Computed values

Pd8Pt4Ti3Zr (I4/mmm, no. 139) by HISS => atomic volume 15 Å³/atom
FeGa7N (I4mm, no. 107) by SevenNet-0 (machine-learned potential) => atomic volume 15 Å³/atom
MnCa2I6 (R-3, no. 148) by r²SCAN+rVV10 => atomic volume 38 Å³/atom
Ta3V5Mo4Os4 (P-43m) by SevenNet-l3i5 (machine-learned potential) => atomic volume 15 Å³/atom